Calculated properties

According to HSE06 (partly with r2SCAN force constants) + T-matrix, a substitutional iron impurity at the gallium site in alpha-Ga2O3 (No. 167) (net charge: +2, number of unpaired electrons: 3) (remark: not checked against measurements; the defect's scattering is probably a little low; a charged defect's resonance can depend on the cell's size; leaves out scattering by the defect's spin or reorientation) has a lowest resonant phonon-scattering frequency (sharp or broad, from the scattering phase shifts) of 3.3 THz.

At the r2SCAN meta-GGA level, Hf on Al's site next to interstitial H in theta-Al2O3 (C2/m) (charge 0, Cs symmetry, local vibrational mode: the highest of 3) shows an isotope shift of the harmonic wavenumber (D in place of the defect's H) of -472.1 cm-1 and a harmonic H/D wavenumber ratio (D in place of the defect's H) of 1.385.

According to PW6B95-D3(BJ)//ωB97X-D3(BJ), the gas-phase ligand exchange Al(CH3)2Cl + Si(CH3)3(N(CH3)2) → Al(N(CH3)2)(CH3)2 + SiCl(CH3)3 (remark: not checked against measurements) has an activation enthalpy at 298 K (from separated reactants, singlet path) of 22.7 kJ/mol.

According to r2SCAN meta-GGA, Cu6Sn5 (No. 15) (η′-phase structure, axes b < c < a, β = 98°, in shear on (100) along [010], other stresses relaxed) has a volume change (at 1.4% shear strain) of 0.0 %, a volume change (at 3.5% shear strain) of 0.1 %, a volume change (at 7% shear strain) of 0.3 %, a volume change (at 10.5% shear strain) of 0.8 %, a volume change (at 14% shear strain) of 1.3 % and a volume change (at 17.5% shear strain) of 2.0 %.

At the RPBE//rev-vdW-DF2 level, the surface reaction Ir(acetylacetonate)* + H* → Ir* + acetylacetone* on Ir(100) (Hacac: acetylacetone (enol), acac: acetylacetonate) (remark: the saddle is only one stage's, and another may be higher; DFT didn't follow the whole path) shows an activation barrier from the separately adsorbed reactants of 1.10 eV.

According to PBEsol on HSE06 geometries, a substitutional titanium impurity at the silicon site complexed with a substitutional magnesium impurity at the silicon site in 4H-SiC (No. 186) (4H, q = -1, S = 1/2, Si(k)–Si(k) sites, approx. C1 symmetry) has a net spin on all the C atoms of 0.85 electrons, a net spin on all the Mg atoms of 0.04 electrons, a net spin on all the Si atoms of 0.07 electrons and a net spin on all the Ti atoms of 0.04 electrons.

At the HSE06 hybrid DFT level, a Si dangling bond (backed by two N and one O) with added S near the interface of Si4O5N2 on Si(001) (1.9 Å into the amorphous Si4O5N2 from interface 1) (remark: one site in one model) shows a net spin moment (charge state -1) of 0.00 μB, a length of the S atom's shortest bond, to Si (charge state -1) of 1.985 Å and an intrinsic atomic orbital (IAO) charge of the S atom (charge state -1) of -0.71 e.

According to G0W0@ωB97X-D3(BJ)//ωB97X-D3(BJ), gaseous RhCp(CO)(PH3) (name: carbonyl(cyclopentadienyl)(phosphine)rhodium) (remark: not checked against measurements) has a binding energy of occupied level 7 (counted from the highest, with levels of like energy grouped) of 12.0 eV, a binding energy of occupied level 8 (counted from the highest, with levels of like energy grouped) of 13.2 eV, a binding energy of occupied level 9 (counted from the highest, with levels of like energy grouped) of 13.9 eV, a binding energy of occupied level 10 (counted from the highest, with levels of like energy grouped) of 14.0 eV, a binding energy of occupied level 11 (counted from the highest, with levels of like energy grouped) of 14.1 eV and a binding energy of occupied level 12 (counted from the highest, with levels of like energy grouped) of 14.9 eV.

According to r2SCAN meta-GGA, GaP:Cd (F-43m, N_Cd = 7.7×10²⁰ cm⁻³, 3.12% of Ga sites) (neutral dopants in a periodic supercell, undoped r2SCAN lattice parameters) (remark: the same calculation in HSE06 missed its lab check) has a change from spin-orbit coupling in the optical effective mass (undoped host with as many holes in rigid bands) of 5 %.

At the PBE0-D3(BJ) on r2SCAN+rVV10 geometries level, the reaction Hf-O + NH3 → Hf-NH2 + H-O of one molecule with one Hf-O bond in HfAl2O5 (amorphous) (minimum over the sampled bonds of this type) (remark: barely checked against measurements; a learned potential made the glass; probably about 0.2 eV too low, to judge by coupled cluster on molecules; the search is unsure in glasses with a metal; the molecule may have easier ways to react; the attacked bond doesn't fully break; a higher saddle may lie on the way) shows a transition-state energy (relative to the free gas and the empty glass) of -0.06 eV.

According to r2SCAN meta-GGA, Ge on Hf's site in HfZrO4 (Pc) (net spin 1 μB at charge -1 and 0 μB at charge -2) (remark: one charge is never the lowest (negative U); such energies were too low in their lab check) has a vertical emission energy if radiative (electron capture at charge -1) of 0.42 eV and a vertical photoionization energy (electron release from charge -2) of 2.72 eV.

According to RPBE, an isolated aluminum adatom on the (110) surface of tantalum subjected to 1.5% tensile biaxial strain (remark: the same calculation in r2SCAN+rVV10 missed its lab check on metal adatoms) has an adsorption energy from the free atom (negative if bound) of -3.371 eV.

According to r2SCAN+rVV10, a 2-atom niobium nucleus on the clean GaAs(110) surface (lowest-energy 3D or upright configuration) (remark: an atom lies within the surface) has a shortest Nb-Nb distance within the cluster of 2.33 Å, a shortest distance to a surface As atom of 2.54 Å, a net Bader charge on the cluster of 1.59 e, a net Hirshfeld spin moment on the cluster of 0.0 μB and an adhesion energy against the free cluster frozen in this shape (positive if bound) of 6.50 eV.

At the HSE06 on r2SCAN geometries level, an O atom (bonded to 1 In and 2 Ga; 2.93 Å from the defect) at interstitial H (charge -1; as a hydroxyl; nearest metals In at 2.4 Å, In at 2.5 Å, In at 2.5 Å, In at 2.6 Å and Ga at 3.0 Å) in amorphous In-Ga oxide (In:Ga = 2:1) (remark: such values missed their lab check; a learned potential made the glass; metals trap two of the electrons, and in HSE06 such forms are almost never as stable as charge +1; includes a lasting rearrangement of the glass; the sign means little, as η is near 1) shows a quadrupole coupling C_Q of ¹⁷O of 3.98 MHz.

According to DD-PBE0 on HSE06 geometries, a substitutional niobium impurity at the tin site complexed with a substitutional gallium impurity at the tin site in rutile SnO2 (No. 136) (charge +1, spin 1/2, about Cs symmetry, nucleus: O with 1 Ga at 2.17 Å and 2 Sn at 2.19 to 2.21 Å, with the most spin) has an isotropic ¹⁷O hyperfine coupling a of -52.4 MHz, an axial ¹⁷O hyperfine coupling b (A∥ = a + 2b) of -132 MHz, a quadrupole coupling eQVzz/h of ¹⁷O of -13.3 MHz and a net spin on the atom (in its Voronoi cell) of 0.902 electrons.

At the r2SCAN on HSE06 geometries level, a substitutional scandium impurity at the yttrium site in bixbyite Y2O3 (net charge +1, electron spin 1/2, host Y site with 6 bonds to O averaging 2.28 Å, symmetry close to C1) shows a net spin on all the O atoms of 1.04 electrons, a net spin on all the Sc atoms of -0.01 electrons and a net spin on all the Y atoms of -0.03 electrons.